Computed values

Formula	Symmetry	Theory	Result
LuScNiGa	#139	DFT (r2SCAN)	E_f -0.6 eV atom⁻¹
Fr2Ag4Cu2TeS3	#8	DFT (r2SCAN)	Te–neighbour distance averaged over the 3 closest atoms 2.584 Å; S–neighbour distance averaged over the 3 closest atoms 2.319 Å